DFT results

At the rev-vdW-DF2//r2SCAN+rVV10 level, the etch step *Hf + *OH + HF(g) + NH3(g) → *Hf-F + H2O(g) + NH3(g) (HF turning OH into H2O, with NH3 as the proton's relay) on a-HfO$_{2}$, surface OH number density = 6.7 per nm² (1.19 nm² supercell) (remark: not checked against measurements; a higher saddle may lie on the way; one patch of a glass that a learned potential made; the product is barely a minimum; the saddle covers only a later part of the step; the saddle covers only part of the step) shows a reverse barrier from the adsorbed products of 0.00 eV.
According to r2SCAN ΔSCF, an O atom (of a hydroxyl; neighbours In at 2.23 Å (which has 5 O), In at 2.27 Å (6 O), In at 2.42 Å (6 O); H at 0.993 Å; 0.99 Å from the defect) at interstitial H (charge -1; as a hydroxyl; nearest metals In at 2.6 Å, In at 2.7 Å, In at 2.7 Å, In at 2.8 Å and In at 2.9 Å) in amorphous In$_{2}$O$_{3}$ (a-In$_{2}$O$_{3}$) (remark: a learned potential made the glass; it may ionize in a larger cell; metals trap two of the electrons, and in HSE06 such forms are almost never as stable as charge +1; includes a lasting rearrangement of the glass; without the cell's charged background, about 0.2 eV higher per unit of positive charge) has a ΔBE(O 1s) relative to the O mean in the defect-free film of 0.63 eV.
At the BEEF-vdW on rescaled rev-vdW-DF2 geometries level, Sn in place of one Ti atom 0.2 Å below the Si/Ti-terminated Ti5Si3(0001) surface (remark: the same calculation in rev-vdW-DF2 missed its lab check on pure metals) shows an E$_{sub}$ (Sn replacing Ti, solid α-Sn and solid Ti references) of 0.20 eV and an E$_{seg}$ (vs. equivalent site 5.1 Å deep, negative when this site is preferred) of -1.96 eV.
According to r2SCAN, an O atom (bonded to 3 In and 1 Zn; 2.97 Å from the defect) at an O vacancy with one H 3.7 Å away (charge -1; as H on metal; the missing O was bonded to 1 In, 1 Ga and 2 Zn; the metals nearest to the vacant site are Zn at 1.6 Å, In at 2.0 Å, In at 2.2 Å, Zn at 2.3 Å and Ga at 3.0 Å) in amorphous oxide with a metal composition of In:Ga:Zn = 4:2:3 (remark: not checked against measurements; a learned potential made the glass; it may ionize in a larger cell; metals trap two of the electrons, and in HSE06 such forms are almost never as stable as charge +1; without the cell's charged background, about 0.2 eV higher per unit of positive charge; with the core hole its sign may differ) has an O 1s XPS binding energy shift (initial-state approximation) referenced to the mean of all O sites in the defect-free film of 0.24 eV and a defect-induced initial-state shift in the O 1s binding energy of the same atom of 0.14 eV.
At the HSE06 ΔSCF on r2SCAN+rVV10 geometries level, a Ni atom (in C3NiO3; bonded to 3 C, and to O of the surface) of the adsorbed product of the step Ni(CO)4 → Ni(CO)3* + CO on (101) surface of α-cristobalite SiO$_{2}$ with a single-silanol density of 4.9 nm⁻² (at a coverage of 0.61/nm²) (remark: its lab check passed, but had no case like this; its calibration, in a metal, may not carry over; the product may have lower forms; less sure for a transition metal in a compound) shows a Ni 2p3/2 binding energy (referenced to the vacuum level of the adsorbate-free surface, calibrated to one measured line) of 860.19 eV.
According to HISS, S on C's site next to a vacancy of C in C (space group Fd-3m) (net spin 1 μB at charge -1 and 0 μB at charge -2) has a ΔQ in the one-dimensional configuration coordinate diagram (-1/-2) of 0.72 amu^½ Å and a maximum ionic displacement between the -1 and -2 charge states of 0.09 Å.
According to r2SCAN+rVV10//rev-vdW-DF2, Ir(hfac)(CO)2 adsorbed on Ir(100) (hfac: hexafluoroacetylacetonate) (remark: the same calculation in rev-vdW-DF2 missed its lab check on binding energies) has a Gibbs adsorption energy within the harmonic approximation at 200 °C and 10 Pa of -2.82 eV, a Gibbs adsorption energy within the harmonic approximation at 300 °C and 10 Pa of -2.51 eV and a Gibbs adsorption energy within the harmonic approximation at 400 °C and 10 Pa of -2.21 eV.
According to PBEsol on HSE06 geometries, Ir on Zr's site in monoclinic ZrO2 (space group P21/c) (charge +1, spin 1, about C1 symmetry) (remark: the ground state is unsure) has a net unpaired spin on all iridium atoms combined of 1.10 electrons, a net unpaired spin on all oxygen atoms combined of 0.85 electrons and a net unpaired spin on all zirconium atoms combined of 0.05 electrons.